{"compound": "clean IrO₂(110) slab", "system": "etch step *OH + *OH → *O + H2O(g) (H2O forming from OH and a neighbouring OH; once the site has reacted with 2 HBr), simulation cell with a 1.20 nm² cross-section parallel to the surface", "method": "r²SCAN+rVV10", "O-H separation at the saddle point (bond formed in the reaction) [Å]": 1.32, "interatomic O-H distance in the activated complex (bond cleaved by the reaction) [Å]": 1.20, "O–Ir distance at the saddle point, shorter of two bonds broken by the reaction [Å]": 2.07, "O-Ir interatomic distance at the saddle point, longer of two bonds the reaction breaks [Å]": 3.20, "lower-bound estimate of the imaginary harmonic frequency at the transition state [cm-1]": 1406}
{"compound": "α-cristobalite SiO2(101) with 4.9 single silanols per nm²", "system": "reaction O-GaMe2* + OH → O-GaMe(CH2)* + H2O (hydrogen abstraction by a radical; following O-H* + GaMe3 → O-GaMe2* + CH4; the grafted Ga is bonded to one O and one OH of the surface), 1.63 nm² cell", "method": "r²SCAN+rVV10", "remark": "the saddle may be that of another motion", "TS bond length of the new O-H bond [Å]": 2.18, "saddle-point distance R(C···H) of the bond broken in the reaction [Å]": 1.10}
{"compound": "adsorbate-free rutile SnO₂(110)", "system": "etch step *OH + *OH → *O + H2O(g) (H2O forming from OH and a neighbouring OH; once the site has reacted with 2 HBr), computational cell spanning 1.29 nm² in the surface plane", "method": "r²SCAN+rVV10", "remark": "sensitive to the slab's thickness", "O-H distance at the transition state (a bond that the reaction forms) [Å]": 1.25, "oxygen–hydrogen separation in the transition state for the bond that breaks [Å]": 1.26, "O-Sn distance at the TS (shorter of the two bonds cleaved) [Å]": 2.12, "O-Sn bond length at the saddle point, longer of two broken bonds [Å]": 3.28, "TS imag. freq. (lower limit) [cm-1]": 1303}